DFT results

r²SCAN gives V_Ga at the Ga core of the full 60° dislocation in GaAs (gallium monoarsenide) in F4̄3m (Burgers vector 1/2⟨110⟩, line along ⟨110⟩, glide plane (111), core structure: glide set, with a 5/7 ring and a single period, one defect per 16.0 Å of line) (remark: not checked against measurements) a bulk defect level (+1/-1) above Ev of 0.19 eV, a bulk defect level (-1/-2) above Ev of 0.30 eV and a bulk defect level (-2/-3) above Ev of 0.53 eV.

r²SCAN gives 90° Shockley partial dislocation with an Be interstitial in Si (elemental silicon) in Fd3̄m (Burgers vector 1/6⟨112⟩, line along ⟨110⟩, glide plane (111), core structure: glide set, with the single-period reconstruction, one defect per 15.4 Å of line) (remark: not checked against measurements) a bulk defect level (+2/+1) above Ev of 0.14 eV and a bulk defect level (+1/0) above Ev of 0.55 eV.